Simulation summary

gamma-InSe (R3m, rhombohedral), Au incorporated on the In sublattice (site 2 of 2), 1 in 14 by DFT-r2SCAN (remark: doubtful: it includes the strain energy of another functional's geometry) → substitutional energy 2.08 eV
KNaLiRhH6 (F-43m) by RPA@r2SCAN (remark: doubtful: it includes the strain energy of another functional's geometry) → ΔEf -0.35 eV/atom
Ti5Ir6Zn (Immm), (001) surface, 6.2 Å film by DFT-HSE06 → workfunction 4.78 eV
ZrBr₂ (R-3, rhombohedral), (10-11)-oriented surface, 14.5 Å film by HSEsol+SOC (remark: doubtful: it includes the strain energy of another functional's geometry) → E_surf -0.08 J m⁻²
B11 TiAu (P4/nmm) by DFT (LDA) → density of states within about 0.4 eV of the Fermi energy 0.612 states/eV per atom
RuCo₄NiCu₂ (Immm, orthorhombic) by DFT-PBEsol → density of states within about 0.4 eV of the Fermi energy 1.294 states/eV per atom, near-EF spin polarization -39.63 %, largest single-site spin moment (m_max) 1.446 μB
Ti₂WAl (Fm-3m, cubic), Hf incorporated on the Ti sublattice, 1 in 16 by optB88-vdW (remark: doubtful: it includes the strain energy of another functional's geometry) → substitutional energy 0.36 eV
Ru₂ZnAl₃ (P4/mmm, tetragonal), (110)-oriented surface, 8.8 Å film by DFT-r2SCAN → E_surf 1.74 J m⁻²
TiSe (Pnma), (110) surface, 6.0 Å film by DFT-r2SCAN → density of states within about 0.2 eV of the Fermi energy 0.687 states/eV per atom
BaPt2GeBi (P21/m), (100) surface, 4.8 Å film by PET-OMAD-S (machine-learned potential) → E_surf 0.52 J m⁻²
BiSb₅Se₆Te₃ (Cm, monoclinic), two-dimensional (2D) nanosheet, 1 layer by DFT (LDA) → calculated smallest direct gap 0.953 eV
Ta4W3Mo4 (C2/m) by DFT-PBEsol → calculated bandgap 0.00 eV
Ba2UNiO6 (Fm-3m), neutral Li interstitial, 40-atom cell, from the pure elements by DFT-r2SCAN → energy of formation 0.18 eV
Rb₂WBr₆ (Fm-3m, cubic), (111)-oriented surface, 17.9 Å film by DFT-r2SCAN → density of states within about 0.2 eV of the Fermi energy 1.280 states/eV per atom
CdO (P6₃/m, hexagonal), (10-10)-oriented surface, 12.3 Å film by MACE-MPA-0 (machine-learned potential) → E_surf 0.69 J m⁻²; vs lab value: CdO (Fm-3m): mean surface energy 0.5 J/m² (rough surface enthalpy from heat of dissolution of powder, heat of solution calorimetry)
SnSi₇GeC (Cm, monoclinic) by DFT-PBEsol → density of states within about 0.4 eV of the Fermi energy 0.117 states/eV per atom, modulus of rigidity (Hill average) 54.04 GPa, modulus of elasticity (Hill average) 135.8 GPa, highest zone-center phonon frequency of the computed cell 694.4 cm^-1, mixing energy relative to SnSi₈C and SnGe₈C in the Cm structure -10.68 meV atom⁻¹, ν_VRH 0.257